First-principles data

Crystal  Symmetry  Case  Method  Remark  Result
CsAgO  I4/mmm  -  r2SCAN+D3(BJ)  -  calculated bandgap energy 1.85 eV
HfSTe  P-3m1  substitutional bismuth on the tellurium site (BiTe), 1 in 8  DFT-LDA  doubtful: it includes the strain energy of another functional's geometry  energy of substitution 1.37 eV
NiAs-type IrSb(11-20)  -  6.0 Å film  GGA-PBEsol  -  density of states within about 0.2 eV of the Fermi energy 0.850 states/eV per atom
Ba2NbN3  C2/c  (001) surface, 6.6 Å film  HSE06 hybrid DFT  -  electron affinity 1.37 eV
LaScRhSi2  I-4m2  (100) surface, 6.2 Å film  vdW-DF  doubtful: it includes the strain energy of another functional's geometry  specific surface energy 1.57 J/m²
Fe2ZnAl  I4/mmm  -  r2SCAN meta-GGA  -  density of states within about 0.4 eV of the Fermi energy 0.565 states/eV per atom; spin polarization P close to the Fermi level -41.58 %; largest on-site spin moment 2.485 μB
Sr2Rh4GeSb3  P-4m2  neutral Rh-on-Sb antisite (4-fold site), 30-atom cell, from the pure elements  HSE06 hybrid DFT  doubtful: it includes the strain energy of another functional's geometry  defect formation enthalpy ΔH<sub>f</sub> 1.48 eV
hafnon (HfSiO<sub>4</sub>)  -  substitutional sodium on the hafnium site (NaHf), 16.7% Na  r2SCAN meta-GGA  -  total magnetic moment per cell 2.979 μB; largest on-site spin moment 0.429 μB
Hf<sub>2</sub>NiGeSi(010)  C2/m  3.9 Å film  r2SCAN meta-GGA  -  E<sub>vac</sub> − E<sub>F</sub> 4.44 eV
W2OF8  C2/m  Ta substituting for W, 1 in 6  HSE06 hybrid DFT  doubtful: it includes the strain energy of another functional's geometry  energy of substitution -3.68 eV
LaZnPO(100)  P4/nmm  6.0 Å film  r2SCAN+rVV10  -  electron affinity 3.04 eV
CsHgTlCl<sub>6</sub>(11-20)  P312  13.7 Å film  GAM  -  ionization energy 7.41 eV
YSc<sub>2</sub>Pd<sub>4</sub>In  R-3m  substitutional hafnium on the yttrium site (HfY), 1 in 4  HSE06 hybrid DFT  -  energy of substitution 0.16 eV
Ba3Pd2Ag7  R-3m  -  GGA-PBEsol  -  bulk modulus B 65 GPa
Nb<sub>3</sub>WSeTe<sub>7</sub>  Cm  substitutional antimony on the selenium site (SbSe), 1 in 4  rVV10  doubtful: the cells may differ in a second way, such as a distortion that only some of them made, so their differences needn't come from the stated change  energy of substitution 1.21 eV
NbMo<sub>2</sub>(001)  I4/mmm  14.3 Å film  r2SCAN meta-GGA  -  mean nearest-neighbor separation 2.700 Å; z<sub>max</sub> − z<sub>min</sub> of the slab's atomic positions 12.47 Å; minimum interatomic distance 2.657 Å
TaMo3  Fm-3m  (110) surface, 8.9 Å film  r2SCAN meta-GGA  -  mean nearest-neighbor separation 2.676 Å; z<sub>max</sub> − z<sub>min</sub> of the slab's atomic positions 6.686 Å; minimum interatomic distance 2.640 Å
ZrCoPt2  I4/mmm  -  DFT-LDA  doubtful: it includes the strain energy of another functional's geometry  ΔH<sub>f</sub> -0.71 eV per atom
WTi<sub>2</sub>VO<sub>8</sub>  Cmmm  substitutional phosphorus on the oxygen site (P<sub>O</sub>) (next to 2 Ti and 1 V), 1 in 16  r2SCAN+D3(BJ)  not the ground state  energy of substitution 6.76 eV
Cs<sub>2</sub>RbFeF<sub>6</sub>  Fm-3m  neutral lithium interstitial (Li<sub>i</sub>), 30-atom cell, from the pure elements  r2SCAN meta-GGA  doubtful  defect formation enthalpy ΔH<sub>f</sub> -1.09 eV
wolframite-type ScTaO<sub>4</sub>(110)  P2/c  11.0 Å film  HSE03  doubtful: it includes the strain energy of another functional's geometry  specific surface energy 1.52 J/m²
ordered Sc<sub>0.5</sub>Al<sub>0.5</sub>N  P2/m  neutral scandium vacancy (VSc) (site 1 of 2), 24-atom cell, from the pure elements  HSE06 hybrid DFT  doubtful: it includes the strain energy of another functional's geometry  defect formation enthalpy ΔH<sub>f</sub> 10.01 eV
ordered Mg<sub>0.4</sub>Zn<sub>0.6</sub>S<sub>0.2</sub>Te<sub>0.8</sub>  R3m  -  GGA-PBEsol  -  bulk modulus B 48 GPa
MnFe2PtNi2  P4mm  (110) surface, 3.7 Å film  HISS  not the ground state; doubtful: the cells may be in different spin or electronic states, so their differences needn't come from the stated change  density of states within about 0.2 eV of the Fermi energy 0.224 states/eV per atom; spin polarization P close to the Fermi level 13.83 %; largest on-site spin moment 4.375 μB
Y<sub>5</sub>CuGa<sub>4</sub>  P4/mmm  -  r2SCAN+SOC  -  density of states within about 0.2 eV of the Fermi energy 0.571 states/eV per atom
CsMgH3  R-3m  Na substituting for Mg (site 1 of 2), 16.7% Na  optB88-vdW  doubtful: the moment doesn't fit the electron count, so bands are partly filled on this k-mesh  total magnetic moment per cell 0.691 μB; largest on-site spin moment 0.062 μB
Cr<sub>2</sub>O<sub>3</sub>(010)  Immm  3.9 Å film  GGA-PBEsol  not the ground state  specific surface energy 1.02 J/m²
NbZn<sub>7</sub>Se<sub>8</sub>  P-4m2  far pair  HSE06 hybrid DFT  doubtful: the moment doesn't fit the electron count, so bands are partly filled on this k-mesh  calculated largest energy gap near the Fermi level 1.130 eV; calculated E<sub>LUMO</sub> − E<sub>HOMO</sub> 0.000 eV; total magnetic moment per cell 2.25 μB; largest on-site spin moment 0.829 μB
Hf<sub>3</sub>Ir<sub>3</sub>GaGe<sub>2</sub>  P-62m  -  PET-OMAD-S (machine-learned potential)  without LO-TO splitting  highest optical phonon frequency at Γ 269 cm⁻¹
NbSe<sub>2</sub>  P6<sub>3</sub>/mmc  substitutional tungsten on the niobium site (WNb) (site 1 of 2), 25% W  r2SCAN+rVV10  -  density of states within about 0.4 eV of the Fermi energy 0.554 states/eV per atom
CoAu<sub>8</sub>  I4/mmm  -  EAM (force field)  not the ground state  elastic modulus C<sub>44</sub> 50.00 GPa; Poisson's ratio (Hill) 0.410; longitudinal sound velocity v<sub>l</sub> (polycrystalline) 3.435 km/s; transverse acoustic velocity v<sub>T</sub> in polycrystalline form 1.342 km/s; Debye temperature (elastic) 178.6 K
Pb<sub>3</sub>Sn<sub>2</sub>HgTe<sub>6</sub>  Pm  substitutional gallium on the lead site (GaPb) (site 2 of 3), 1 in 6  TASK  -  density of states within about 0.4 eV of the Fermi energy 0.237 states/eV per atom